Within DFT (r2SCAN), Ga substituting for Si in GeSiO4 (Cmmm) (1 in 8) is found to have an a-axis lattice constant of 6.093 angstrom, a unit-cell parameter b of 6.124 angstrom, a c-axis lattice parameter of 2.790 angstrom, an average distance from the dopant site to its 6 nearest neighbors of 1.930 angstrom and a change in cell volume per atom of 1.716 %.
a (100)-oriented LiFeP surface (P4/nmm) (9.1 Å film) was studied in DFT-PBE (remark: doubtful), where its mean density of states in a window of roughly ±0.2 eV centred on EF equals 0.669 states/eV per atom.
Within DFT-PBE, a neutral silicon vacancy (V_Si) (site 5 of 7) in GeSi₁₁ (Pmm2) (24-atom cell, Ge-rich) (remark: doubtful: it includes the strain energy of another functional's geometry) is found to have a defect formation energy of 3.05 eV.
A neutral gallium vacancy (V_Ga) in ordered Ga₀.₅Al₀.₅N (P4/mmm) (under +0.8% of biaxial strain in the (001) plane, 32-atom cell, from the pure elements) was studied in SevenNet-l3i5+D3(BJ) (machine-learned potential), where its defect formation energy equals 4.30 eV.
A 2D sheet of diarsenic triselenide (As₂Se₃) (P2₁/c) (3 layers) was studied in PBE+D3(BJ), where its cleavage energy Ecl equals 0.48 J/m2.
a (001)-oriented FeSi-type ZrSb surface (11.2 Å film) was studied in DFT (r2SCAN), where its mean density of states in a window of roughly ±0.4 eV centred on EF equals 0.515 states/eV per atom.
Within DFT-PBE, the (110) surface of ScNbSi2 (Pmn21) (9.8 Å film) is found to have an average nearest-neighbor distance of 2.536 angstrom, a distance between the top and bottom atomic planes of the slab of 9.431 angstrom and a shortest interatomic distance d_min of 2.407 angstrom.
Neutral antisite nickel on the magnesium sublattice (Ni_Mg) in C15b Laves phase CaMgNi₄ (24-atom cell) was studied in DFT-PBEsol, where its average outward movement of the atoms coordinating the defect site equals -0.034 angstrom and its displacement d_max of the most displaced host atom equals 0.089 angstrom.
Copper-site silver (Ag_Cu) (site 2 of 4) in Co₂PtCu₄ (R3m) (under -3.6% of biaxial strain in the (0001) plane, 25% Ag) was studied in DFT-PBEsol, where its mean density of states in a window of roughly ±0.4 eV centred on EF equals 0.745 states/eV per atom, its spin polarisation near the Fermi level equals -55.77 %, its M_tot per cell equals 3.393 μB and its highest spin magnetic moment among all atomic sites equals 1.699 μB.
a (110)-oriented rock salt scandium(III) nitride surface (8.0 Å film) was studied in SevenNet-l3i5 (machine-learned potential), where its specific surface energy equals 2.62 J/m2.
Within DFT-PBE, the (112̄0) surface plane of trimagnesium diphosphide (Mg₃P₂) (P3̄m1) (6.2 Å film) is found to have a conduction band minimum below the vacuum level of 3.92 eV.
a (112̄0)-oriented rhombohedral silver antimony ditelluride surface (4.4 Å film) was studied in revPBE+D3(BJ), where its IP equals 4.34 eV.
A neutral sulfur vacancy (V_S) (next to 2 Nb and 1 Re) in a sheet of NbMoReS₆ (27-atom cell) was studied in DFT-PBE, where its conduction band minimum below the vacuum level equals 4.76 eV.
As measured, Al2O3 (phase not stated) has a mean surface energy of 0.9 J/m². a (001)-oriented theta-aluminum(III) oxide surface (22.0 Å film) was studied in DFT-PBE, where its specific surface energy equals 1.42 J/m2.
As substituting for Se (site 2 of 4) in Al2Se3 (R3) (1 in 24) was studied in DFT-PBEsol (remark: doubtful: the moment doesn't fit the electron count, so bands are partly filled on this k-mesh), where its M_tot per cell equals 0.860 μB and its highest spin magnetic moment among all atomic sites equals 0.061 μB.
Measurements on bulk AlN (wurtzite, P63mc) find a band gap of 6.2 eV (300 K, direct). Within DFT-PBE, a (0001)-oriented layered hexagonal aluminium nitride surface (P6₃/mmc) (6.3 Å film) is found to have a calculated band gap Eg of 3.16 eV.